Compound	Symmetry	System	Method	Result
americium dioxide	Fm-3m	(001) in-plane biaxial strain of +1.5%	hybrid DFT (HSE06)	maximum local spin moment 4.749 μ_B; strain energy E_s -79.60 meV/atom; avg. in-plane stress (+ = tension) 5.488 GPa
TlSrO6I	P312	uniaxial strain ε = -1% along [1-100]	DFT (r2SCAN)	calculated bandgap 2.20 eV